Calculations on Ba2ZnAs2 (Ibam) (temperature: 300, grain: 20, mass of: As, mass: 121.8) with Boltzmann equation in the hybrid HSE06, with As's mass set to 121.8 yield a mean lattice thermal conductivity in grains of 20 nm at 300 K by the Boltzmann equation in HSE06, with one element's mass changed of 0.74 W/(m K).
Calculations on MgSnN2 (magnesium tin nitride) (Pna2_1) (temperature: 300, grain: 20, mass of: Mg, mass: 65.4) with Boltzmann equation in the hybrid HSE06, with Mg's mass set to 65.4 yield a mean lattice thermal conductivity in grains of 20 nm at 300 K by the Boltzmann equation in HSE06, with one element's mass changed of 8.13 W/(m K).
Calculations on SrB4O7 (strontium tetraborate) (Pmn2_1) (temperature: 300, grain: 20, mass of: Sr, mass: 16.0) with Boltzmann equation in the hybrid HSE06, with Sr's mass set to 16 yield a mean lattice thermal conductivity in grains of 20 nm at 300 K by the Boltzmann equation in HSE06, with one element's mass changed of 7.29 W/(m K).
With Boltzmann equation in the hybrid HSE06, with Be's mass set to 200, we obtain for chalcopyrite BeGeAs2 (temperature: 300, grain: 20, mass of: Be, mass: 200.0) a mean lattice thermal conductivity in grains of 20 nm at 300 K by the Boltzmann equation in HSE06, with one element's mass changed of 2.61 W/(m K).
Calculations on ordered Mg0.75Zn0.25O (Pm-3m) (temperature: 300, grain: 20, mass of: Zn, mass: 24.3) with Boltzmann equation in the hybrid HSE06, with Zn's mass set to 24.3 yield a mean lattice thermal conductivity in grains of 20 nm at 300 K by the Boltzmann equation in HSE06, with one element's mass changed of 13.17 W/(m K).